DFT results

| Compound | Functional | Result |
|---|---|---|
| P4/mmm MnIr(110) on F-43m BeTe(110) | r2SCAN+rVV10 | closest atomic contact across the interface 2.23 Å; interface dipole Δ 0.39 eV |
| BaZnOS(001) [Cmcm] with a Cu<sub>2</sub>CdSiSe<sub>4</sub>(010) [Pmn2<sub>1</sub>] overlayer | r2SCAN+rVV10 | interface separation energy 0.49 J m-2; closest atomic contact across the interface 2.26 Å; interface dipole Δ 0.67 eV |